DFT results

## ZrPb2 (P21/m)
GGA-PBEsol results
density of states within about 0.4 eV of the Fermi level: 0.438 states/eV per atom

## tetragonal NiRhMg₄ (#97)
HISS results
density of states within about 0.4 eV of the Fermi level: 0.307 states/eV per atom

## monoclinic RuNiPd₈V₂ (#12), +1.6% uniaxial strain along [010]
r²SCAN results
density of states within about 0.4 eV of the Fermi level: 1.062 states/eV per atom
energy relative to the unstrained cell: 1.887 meV/atom
uniaxial stress, positive in tension: 2.644 GPa

## monoclinic Ga₂AlLa₃Ca₃Si₃ (#5)
HSE results
density of states within about 0.4 eV of the Fermi level: 0.383 states/eV per atom

## orthorhombic CoCeGe₃ (#42)
HSE results
density of states within about 0.4 eV of the Fermi level: 0.559 states/eV per atom

## orthorhombic Ga₃In₂BSb₆ (#25)
r²SCAN results
density of states within about 0.4 eV of the Fermi level: 0.069 states/eV per atom

## trigonal In₂CdAu₉ (#164)
GGA-PBEsol results
density of states within about 0.4 eV of the Fermi level: 0.314 states/eV per atom

## orthorhombic CoCeSi₃ (#42)
r2SCAN+rVV10 results
density of states within about 0.4 eV of the Fermi level: 1.153 states/eV per atom

## Ca2La2Ir (P4/mmm)
optB88-vdW results
density of states within about 0.4 eV of the Fermi level: 0.929 states/eV per atom

## orthorhombic Rh₆AlHf₂Sc₃ (#71), -3.6% biaxial strain in the (010) plane
HSE results
density of states within about 0.4 eV of the Fermi level: 0.307 states/eV per atom
energy relative to the unstrained cell: 0.979 meV/atom
mean in-plane stress, positive in tension: -2.538 GPa

## Mg3MnFe2Pt6 (Cmmm)
PBEsol+SOC results
remark: not the ground state
density of states within about 0.4 eV of the Fermi level: 0.612 states/eV per atom
largest spin moment on one atom: 3.656 μB
largest orbital moment on one atom, in size: 0.048 μB

## NaLaVO4 (P4/nmm)
PBEsol+SOC results
remark: not the ground state
density of states within about 0.4 eV of the Fermi level: 0.426 states/eV per atom
largest spin moment on one atom: 0.750 μB
largest orbital moment on one atom, in size: 0.043 μB